reduced-density amorphous InGaZnO4 (ρ = 5.53 g cm⁻³), Zn atom (bonded to 4 O at 1.94 to 2.02 Å), defect-free, melt-quenched sample 4 / LAK on r²SCAN geometries (remark: such values missed their lab check; a learned potential made the glass) / quadrupole coupling C_Q of ⁶⁷Zn 19.5 MHz